Calculated properties

Crystal	Symmetry	Case	Theory	Remark	Result
Cd₃PCl₃	Pm	-	PBEsol+D3(BJ)	-	conduction-band effective mass 0.22 m₀
titanium germanide TiGe₃	Cmcm	-	rVV10	-	average DOS within approximately ±0.2 eV of the Fermi level 0.440 states/eV per atom
Ti2MnPt2CuAl2	P-4m2	-	PBEsol	without LO-TO splitting	maximum zone-center phonon frequency (no LO-TO splitting) 352 1/cm
rubidium praseodymium sulfide RbPrS₂	R3̄m	+1.5% (0001) biaxial strain	PBEsol	doubtful: the cell may not be fully relaxed	energy relative to the unstrained structure 3.474 meV/atom; mean biaxial stress (tension positive) 1.310 GPa
ordered ZrPtSe₂.₅Te₁.₅	Pm	uniaxial [100] strain of -0.8%	rev-vdW-DF2	-	volume 24.5 Å^3/atom
CuAl3	P63/mmc	on the lattice of RhAl3	HSE06	-	calculated electronic band gap 0.00 eV
yttrium lanthanum oxide YLa₃O₆	R3̄	-	LDA	-	calculated electronic band gap 3.60 eV
ordered Ga₀.₂Al₀.₈N	I4̄	uniaxial [110] strain of +1%	HSE06	-	calculated min. direct gap 4.917 eV
C18H14O2Se2	P-1	on the lattice of C18H14O2S2	r2SCAN+D3(BJ)	-	average nearest-neighbor distance 1.173 Å; mean distance between the selenium site and the 2 closest atoms 1.871 Å
Ga₂Hf₄GeC	P3̄m1	-	SevenNet-l3i5 (machine-learned potential)	-	elastic stiffness coefficient c44 56.23 GPa; Hill-averaged Poisson ratio 0.354; polycrystalline longitudinal sound velocity 3.966 km/s; transverse elastic wave velocity in the polycrystal 1.887 km/s; ΘD (elastic) 241.0 K
sodium tin arsenide NaSn₂As₂	R3̄m	uniaxial [11̄00] strain of +1.5%	PBEsol	-	average lateral strain -0.451 %
HfNi6Ge6	P6/mmm	+1.5% biaxial strain in the (0001) plane	r2SCAN+SOC	-	average DOS within approximately ±0.4 eV of the Fermi level 0.548 states/eV per atom; energy relative to the unstrained structure 5.372 meV/atom; mean biaxial stress (tension positive) 4.274 GPa
β-quartz SiO₂	-	uniaxial [0001] strain of -0.8%	PET-OMat-S+D3(BJ) (machine-learned potential)	-	energy relative to the unstrained structure 0.272 meV/atom; tension-positive uniaxial stress -0.793 GPa
MoRu6Co	Cmm2	+1.6% uniaxial strain along [010]	r2SCAN	-	unit-cell edge length a 5.390 Å; lattice constant b 8.642 Å; lattice parameter c 4.643 Å; ρ_calc 11.69 g/cm3; average nearest-neighbor distance 2.635 Å; shortest Ru–neighbor distance in the first coordination shell 2.621 Å
Ge₆SSeTe₄	P3̄m1	-	vdW-DF2	-	calculated min. direct gap 0.779 eV
Ni₅CuIn₉ intermetallic	P31m	-	r2SCAN	-	ρ_calc 8.654 g/cm3; average nearest-neighbor distance 2.635 Å; unit-cell edge length a 7.610 Å; lattice parameter c 5.319 Å; mean distance between the copper site and the 11 closest atoms 2.778 Å
cesium silver gold selenide CsAgAu₂Se₂	C2/m	-0.8% (001) biaxial strain	r2SCAN	-	volume 32.3 Å^3/atom
Ti₃C₂As	P6₃/mmc	-3% (101̄0) biaxial strain	r2SCAN+D3(BJ)	-	volume 11.6 Å^3/atom
potassium copper hydride KCuH₃	P6₃/mmc	-	HSE06	doubtful: the run may have ended in a false, metastable or unconverged electronic or spin state	bulk modulus B0 28 GPa
Nb₃Al₂ intermetallic	P4/mbm	pressure: 10 GPa	r2SCAN	-	volume 16.2 Å^3/atom
zirconium vanadium selenide ZrV₂Se₆	P3̄1m	-	r2SCAN+D3(BJ)	-	magnetic moment per atom 0.25 μB per atom
SiTe	Cmc2₁	uniaxial [001] strain of -0.75%	r2SCAN+rVV10	doubtful	orientationally averaged effective hole mass (harmonic average) 0.545 m₀
TiPt₂Al₅ intermetallic	I4/mmm	uniaxial [100] strain of -1.2%	r2SCAN+SOC	-	average DOS within approximately ±0.2 eV of the Fermi level 0.282 states/eV per atom
ordered Ti₁.₅Zr₀.₅BiP	P3m1	P3m1 ordering, 27% unlike pairs	HSE06	-	calculated electronic band gap 0.00 eV
Sr4AuCu3	Pmm2	-	r2SCAN	-	volume 28.6 Å^3/atom
Li₃TeS₃F	R3m	-	SevenNet-l3i5 (machine-learned potential)	-	arithmetic mean of the Voigt and Reuss shear moduli 6.03 GPa; Hill-averaged Young's modulus 16.27 GPa; elastic stiffness coefficient c11 42.78 GPa; elastic stiffness coefficient c12 16.75 GPa; elastic stiffness coefficient c13 6.07 GPa; elastic stiffness coefficient c33 26.57 GPa
ordered Ge₀.₂₅Si₀.₇₅O₂	P2/m	-	LDA	-	orientationally averaged effective hole mass (harmonic average) 1.255 m₀
MnAu₅ intermetallic	Pmmn	+1.2% (100) biaxial strain	PBEsol	-	average DOS within approximately ±0.4 eV of the Fermi level 0.387 states/eV per atom; spin polarization near the Fermi level -27.30 %; maximum site-projected spin moment 3.962 μ_B; energy relative to the unstrained structure 1.157 meV/atom; mean biaxial stress (tension positive) 1.146 GPa
Ag2CoSnS4	I-4	-	PBEsol	-	magnetic moment per atom 0.00 μB per atom
lanthanum hafnium oxide La₂Hf₂O₇	P2₁	-	HSE06	doubtful	orientationally averaged effective hole mass (harmonic average) 3.078 m₀
C9H5N	P-1	-	r2SCAN+D3(BJ)	without LO-TO splitting	maximum zone-center phonon frequency (no LO-TO splitting) 3212 1/cm
Cd₂Ge₃O₈	C2/m	uniaxial [100] strain of -2.4%	PBEsol	doubtful	orientationally averaged effective hole mass (harmonic average) 1.792 m₀